DFT results

rutile SnO2 in P42/mnm, Sn-site In | DD-RSH-CAM (remark: a lower state may be missing; the host's gap may be too wide; this method missed its lab check) | acceptor ionization energy (0/-): 1.78 eV | (0/-) level's depth below the conduction band minimum: 2.36 eV